Computed values

We ran optB88-vdW//rev-vdW-DF2 on a layer of surface-bound F atoms on (021)-oriented ZrSi2 with silicon termination (unit cell with c < a < b) (simulation cell of 0.92 nm² in the surface plane) (remark: not checked against measurements; lies above a mixture of thinner and denser layers in rev-vdW-DF2) and found that its mean formation energy per adsorbate (4.4 per nm², against F2(g)) is -4.11 eV.
When the gas-phase dissociative ionization e⁻ + AlH(NEtMe2) → Al(NEtMe2) + H⁺ + 2 e⁻ is calculated with CCSD(T)//ωB97X-D3(BJ) (remark: not checked against measurements), the thermochemical threshold energy at 0 K is 16.75 eV.
When the reaction Zn* + H(Me2amd)(g) → Zn(Me2amd)* + H* (on O) (Me2amd = N,N'-dimethylacetamidinate) at a top Zn atom (originally bonded to 3 O) on clean wurtzite ZnO(10-10) surface (lateral cell area of 1.34 nm²) is calculated with rev-vdW-DF2//r2SCAN+rVV10 (remark: not checked against measurements), the reaction energy of the ligand's uptake is -2.13 eV.
We ran r2SCAN-D4/SMD//B3LYP-D4 with 12 explicit outer waters on the aqueous equilibrium [WO2(OH)2(H2O)2] + C9H7NO ⇌ [WO2(C9H6NO)(OH)(H2O)] + 2 H2O (ligand, in any protonation state: 8-hydroxyquinolinate) (remark: not checked against measurements, and ωB97M-V/SMD's mean absolute error on binding constants is 1.8 log units) and found that its log10 of the equilibrium constant at 25 °C is 8.3.
We ran rev-vdW-DF2 on Cd substitutional at the Ga site of freestanding single-layer GaS (remark: a lower bound, as the guest's own compounds aren't counted; not checked against measurements) and found that its formation energy when neutral (Ga-rich, with Cd from hcp Cd) is 1.39 eV and its formation energy when neutral (S-rich, with Cd from hcp Cd) is 0.11 eV.
We ran HISS on technetium incorporated on the gallium sublattice in 3C-GaP (N↑ − N↓ equivalent to 0 μB at q = 0 and 1 μB at q = -1) and found that its mass-weighted displacement ΔQ between the charge states (0/-1) is 1.98 amu^½ Å and its largest displacement of an atom between the charge states (0/-1) is 0.15 Å.
When the gas-phase dissociative electron attachment e⁻ + benzotriazole → C6H4N3⁻ (SMILES c1ccc2c(c1)[N]N=N2) + H is calculated with r2SCAN-D4//ωB97X-D3(BJ) (remark: not checked against measurements), the thermochemical threshold energy at 0 K is 0.91 eV.
We ran transition-state theory on optB88-vdW//r2SCAN+rVV10 on the reaction [C6H5N]H* + MoO2Cl2 → [C6H5N]MoO2Cl* + HCl at a full inhibitor layer of aniline (bound by aniline → C6H6N* + ½ H2; 2.6 per nm²) on clean (110) facet of Mo (supercell area 1.54 nm², p_gas = 10 Pa) (remark: not checked against measurements; with estimated vibrations) and found that its log10 of the reverse rate constant in s⁻¹ (400 °C) is 6.0, its Arrhenius activation energy of desorption of the gaseous product (400 °C) is 0.42 eV, its log10 of the rate constant of desorption of the gaseous product in s⁻¹ (400 °C) is 12.8 and its log10 of the reaction probability per collision (400 °C) is -9.4.